When a sheet of monoclinic S4SnZr in C2/c (1 layer) is calculated with LDA, the cleavage energy Ecl is 0.28 J m⁻².
We ran HSE on an indium substitutional on mercury (site 1 of 3) in orthorhombic Br2Hg5O4 in Ibam (1 in 20) (remark: doubtful: it includes the strain energy of another functional's geometry) and found that its substitution energy E_sub is -2.46 eV.
We ran r²SCAN+rVV10 on a trigonal FeIO6Rb(11-20) slab in P312 (7.5 Å film) and found that its magnetization M is 0.37 Bohr magnetons per atom.
We ran GGA-PBEsol on tetragonal As2CeNi2 in P4/nmm and found that its unit-cell edge length a is 4.170 angstrom and its c-axis lattice parameter is 9.155 angstrom.
We ran GGA-PBEsol on a tetragonal CeCuOS(1 0 0) slab in P4/nmm (5.8 Å film) and found that its magnetization M is 0.25 Bohr magnetons per atom.
When a monoclinic Cr3Rh4(1 0 0) slab in C2/m (8.2 Å film) is calculated with r²SCAN (remark: doubtful), the magnetization M is 0.51 Bohr magnetons per atom.
When an orthorhombic Au3LaSr(1 1 0) slab in Cmcm (7.9 Å film) is calculated with r²SCAN+SOC (remark: doubtful: it includes the strain energy of another functional's geometry), the E_surf is 0.90 J m⁻².
When Mo3Rh in Pm-3n is calculated with GGA-PBEsol, the isotropic Poisson ratio (VRH) is 0.334, the polycrystalline P-wave velocity is 6.296 km/s, the polycrystalline shear wave velocity is 3.146 km/s and the Debye characteristic temperature from elastic data is 426.4 K.
We ran r²SCAN on a rhombohedral BaHfP2(11-20) slab in R-3m (5.8 Å film) and found that its E_surf is 1.01 J m⁻².
When In substituting for Mg in Ca2MgPt4Al3 in P-4m2 (1 in 4) is calculated with GGA-PBEsol, the substitution energy E_sub is 0.40 eV.
When a gold substitutional on copper (4-fold site) in orthorhombic AgAs4Cu3Sr2 in C222 (1 in 9) is calculated with HSE, the density of states within about 0.4 eV of the Fermi energy is 0.251 states/eV per atom.
We ran HSE on a tetragonal CdS3Se2Zn4(1 0 0) slab in I-4m2 (7.8 Å film) and found that its CBM depth below vacuum is 3.47 eV.
We ran GGA-PBEsol on Ag2SnSTe2 in Cmc21 and found that its lowest optical phonon frequency at Γ (imaginary shown as negative) is 24.70 cm^-1.
We ran HSE on a tetragonal Cl4KTl(0 0 1) slab in I41/a (11.3 Å film) and found that its E_vac − E_VBM is 8.67 eV.
When a neutral N interstitial in GaAl2N3 in P4/nmm (48-atom cell, from the pure elements) is calculated with HSE (remark: doubtful: it includes the strain energy of another functional's geometry), the formation energy E_f is 4.92 eV.
We ran HSE on the (010) surface of Cs4IrO4 in C2/m (6.7 Å film) and found that its magnetization M is 0.33 Bohr magnetons per atom.